Calculated properties

| Formula | Symmetry | Case | Method | Remark | Result | experiment |
|---|---|---|---|---|---|---|
| BaMnO3 (barium manganese trioxide) | #160 | - | DFT (PBEsol) | doubtful | hole effective mass m_h* harmonically averaged over directions 3.377 m_e | - |
| alpha-caesium antimony chloride | #150 | - | BLYP | - | hole effective mass m_h* harmonically averaged over directions 1.033 m_e | - |
| K2PdCl6 (potassium hexachloropalladate) | #225 | - | DFT (r2SCAN) | doubtful | hole effective mass m_h* harmonically averaged over directions 1.619 m_e | - |
| MoO3 | - | sheet, -0.75% biaxial strain in its plane | DFT (PBE) | - | hole effective mass m_h* harmonically averaged over directions 1.238 m_e; strain-induced change in total energy 1.167 meV atom⁻¹; average in-plane stress (tensile positive) -1.083 N/m | - |
| Hf2Pt2S7Se | #8 | in the Hf2Sn2S7Se lattice | GLLB-SC | - | hole effective mass m_h* harmonically averaged over directions 0.921 m_e | - |
| Cd3SSeTe | #44 | - | TPSS | - | hole effective mass m_h* harmonically averaged over directions 0.207 m_e | - |
| cubic barium dichloride | #225 | uniaxial [001] strain of +1.5% | DFT-LDA | - | hole effective mass m_h* harmonically averaged over directions 1.043 m_e; strain-induced change in total energy 0.880 meV atom⁻¹; uniaxial tensile stress (negative in compression) 0.660 GPa | - |
| NaLiNb2O6 | #146 | (0001) biaxial strain, ε = +1.5% | DFT (PBE) | doubtful | hole effective mass m_h* harmonically averaged over directions 2.984 m_e | - |
| In2GaAl2P5 | #8 | - | PBE+D3(BJ) | - | hole effective mass m_h* harmonically averaged over directions 0.253 m_e | - |
| PbHfO2S | #123 | at 5 gigapascals | DFT (PBE) | - | hole effective mass m_h* harmonically averaged over directions 0.295 m_e | - |
| rutile germanium oxide | #136 | - | DFT-LDA | - | hole effective mass m_h* harmonically averaged over directions 1.298 m_e | - |
| CdZn2S3 | #156 | uniaxial [1-100] strain of -3.6% | revPBE+D3(BJ) | - | hole effective mass m_h* harmonically averaged over directions 0.538 m_e | - |
| MgZn4O5 | I-4 | +2% biaxial strain in the (001) plane | DFT (PBEsol) | - | hole effective mass m_h* harmonically averaged over directions 0.533 m_e; strain-induced change in total energy 2.618 meV atom⁻¹; mean in-plane stress (negative in compression) 1.777 GPa | - |
| Ga2SeS | - | free-standing 2D crystal | PW91 | doubtful | hole effective mass m_h* harmonically averaged over directions 2.230 m_e | - |
| KScAg4O4 | #119 | - | DFT (PBEsol) | doubtful | hole effective mass m_h* harmonically averaged over directions 1.831 m_e | - |
| ScSb3Se3Te3 | #160 | - | optB88-vdW | - | hole effective mass m_h* harmonically averaged over directions 0.512 m_e | - |
| Y2Zr2O5Se2 | #139 | at 4 gigapascals | mBJ | - | hole effective mass m_h* harmonically averaged over directions 0.630 m_e | - |
| Li6NbAsO8 | #3 | - | DFT (PBEsol) | doubtful | hole effective mass m_h* harmonically averaged over directions 1.829 m_e | - |
| GeSiO4 | #5 | - | PBEsol+U | doubtful | hole effective mass m_h* harmonically averaged over directions 3.323 m_e | - |
| Pb2BiTaO6 | #38 | +3.38% shear, axes [001] and [100] | DFT (r2SCAN) | - | hole effective mass m_h* harmonically averaged over directions 0.666 m_e; strain-induced change in total energy -0.300 meV atom⁻¹; tangential stress -0.073 GPa | - |
| Li4Ti2SiGeO10 | #115 | (001) plane strained biaxially by +3.6%, remaining dimensions unchanged | DFT (PBEsol) | - | hole effective mass m_h* harmonically averaged over directions 1.570 m_e; strain-induced change in total energy 22.48 meV atom⁻¹; mean in-plane stress (negative in compression) 9.450 GPa | - |
| moissanite-6H (carborundum) | - | (0001) biaxial strain, ε = +1.5% | WC | - | hole effective mass m_h* harmonically averaged over directions 0.507 m_e | unstrained SiC (6H, P63mc): hole mass 1 m_e (single overall value) |
| Li2MnF6 | P42/mnm | - | r2SCAN+rVV10 | - | hole effective mass m_h* harmonically averaged over directions 5.504 m_e; highest spin moment of any atom 2.782 Bohr magnetons | - |
| Al4AsP3 | #215 | - | PBE+D3(BJ) | - | hole effective mass m_h* harmonically averaged over directions 0.321 m_e; Hill-averaged shear modulus G_H 47.11 GPa; isotropic Young's modulus in the Voigt–Reuss–Hill (VRH) scheme 118.9 GPa; c11 125.6 GPa; c12 62.20 GPa | - |